DFT results

When Mg4N4Ta (P-1, #2) is calculated with r2SCAN meta-GGA, the formation energy is -1.07 eV/atom.

We ran r2SCAN meta-GGA on RaBaCaIrO6 (F-43m) (remark: the crystal is unstable) and found that its energy required to liberate one O2 molecule is 4.02 eV per molecule.

We ran r2SCAN+rVV10 on Te3V2 (C2/m, #12) and found that its crystal density is 6.59 g/cm3, its ΔE vs. competing phases is 22 meV/atom, its cohesive energy E_c is 4.04 eV/atom and its density of states at the Fermi level is 0.23 per eV per atom.

When HfN5NiY3 (P-1, #2) is calculated with r2SCAN meta-GGA, the crystal density is 7.49 g/cm3, the ΔE vs. competing phases is 9 meV/atom and the cohesive energy E_c is 6.34 eV/atom.

When Ag2P2Th (P-3m1, #164) is calculated with HSE06 hybrid DFT, the B (HSE06) is 95 GPa, the elastic shear modulus μ at the HSE06 level is 48 GPa and the Young's modulus E from the HSE06 hybrid functional is 124 GPa.

When O5W2Zn (Cmmm, #65) is calculated with r2SCAN meta-GGA, the crystal density is 8.83 g/cm3, the ΔE vs. competing phases is 376 meV/atom, the cohesive energy E_c is 5.58 eV/atom and the density of states at the Fermi level is 0.30 per eV per atom.

We ran r2SCAN+rVV10 on Sn2SiTe6 (P63/mcm) and found that its theoretical E_g is 0.00 eV.

When Cr4CH3 (Pm-3m, #221) is calculated with OFR2, the formation energy is -0.08 eV/atom.

When Li4Mn8Fe3AlO16 (Pm) is calculated with r2SCAN+U, the formation energy is -2.08 eV/atom.

We ran r2SCAN+rVV10 on Cu2Se3 (P2/m, #10) and found that its crystal density is 6.11 g/cm3, its ΔE vs. competing phases is 14 meV/atom, its cohesive energy E_c is 3.42 eV/atom and its density of states at the Fermi level is 0.43 per eV per atom.

We ran r2SCAN meta-GGA on BaCu2O4 (P4/mnc, #128) (spin-unpolarized) and found that its theoretical E_g is 1.19 eV.

When Hf3InN5 (C2/m, #12) is calculated with r2SCAN meta-GGA, the formation energy is -1.36 eV/atom.

When NiNb2N4 (C2/c) is calculated with r2SCAN meta-GGA, the total magnetic moment per atom is 0.00 Bohr magnetons per atom.

We ran r2SCAN meta-GGA on CaFN (C2/m, #12) and found that its ΔE vs. competing phases is 32 meV/atom.

When Al4Co3Cu (Im-3m, #229) is calculated with r2SCAN meta-GGA (remark: the magnetic order is undecided), the total magnetic moment per atom is 0.25 Bohr magnetons per atom.

We ran r2SCAN+U on Cu4O4V (P21/c, #14) (remark: the magnetic order is undecided) and found that its total magnetic moment per atom is 0.11 Bohr magnetons per atom.

When SiSn3 (P-1, #2) is calculated with r2SCAN meta-GGA, the formation energy is 0.06 eV/atom.

When AlNi6Si (P4/mmm, #123) is calculated with r2SCAN meta-GGA, the largest local moment is 0.26 μ_B, the magnetisation μ_0M is 0.17 T, the unsigned degree of spin polarisation at E_F is 72 % and the energy of the lowest non-ferromagnetic order relative to the ferromagnetic state is 11 meV per magnetic atom.

We ran r2SCAN+U+rVV10 on Bi3NiO6 (P21/c) and found that its cell volume per atom is 13.5 Å³ per atom.

We ran r2SCAN meta-GGA on BC7Li (Pnma, #62) and found that its total magnetic moment per atom is 0.00 Bohr magnetons per atom.

We ran r2SCAN+rVV10 on Cu3LaSb2 (C2/m, #12) and found that its total magnetic moment per atom is 0.00 Bohr magnetons per atom.

When In2V2Te5 (P63/mmc) is calculated with r2SCAN+rVV10, the total magnetic moment per atom is 0.00 Bohr magnetons per atom.

When Au2MoS6Sn (P1, #1) is calculated with r2SCAN+rVV10, the crystal density is 5.84 g/cm3, the ΔE vs. competing phases is 48 meV/atom and the cohesive energy E_c is 4.00 eV/atom.

We ran r2SCAN+rVV10 on BiInMnTe4 (P3m1, #156) and found that its largest local moment is 4.24 μ_B, its magnetisation μ_0M is 0.00 T and its energy of the lowest non-ferromagnetic order relative to the ferromagnetic state is -273.7 meV per magnetic atom.

We ran r2SCAN meta-GGA on Al3BC3 (P63/mmc, #194) and found that its crystal density is 2.67 g/cm3, its ΔE vs. competing phases is 6 meV/atom and its cohesive energy E_c is 5.90 eV/atom. Experiment gives Al3BC3 (phase not stated) a density of 2.58 g/cm³ (ceramic).

We ran r2SCAN meta-GGA on La2SiO4 (P21) and found that its cell volume per atom is 16.1 Å³ per atom.

When Mg3PSb (P4/nmm, #129) is calculated with r2SCAN+rVV10, the cell volume per atom is 23.4 Å³ per atom.

We ran r2SCAN meta-GGA on rock-salt NbC (Fm-3m) and found that its crystal density is 7.74 g/cm3, its cohesive energy E_c is 7.66 eV/atom and its density of states at the Fermi level is 0.35 per eV per atom. When it is measured, the density is 7.85 g/cm³ (face-centred cubic, theoretical density) and the cohesive energy is 1570 kJ/mol (B1).

We ran r2SCAN meta-GGA on CHfMnTi (P4mm, #99) and found that its formation energy is -0.57 eV/atom.

We ran r2SCAN+U+rVV10 on CrSnF7 (C2/c) and found that its formation energy is -2.82 eV/atom.

When CdMgO3Zn (Pm, #6) is calculated with r2SCAN meta-GGA, the cell volume per atom is 11.4 Å³ per atom.

We ran r2SCAN meta-GGA on PbSb2O6-type manganese antimonate and found that its bulk modulus is 131 GPa.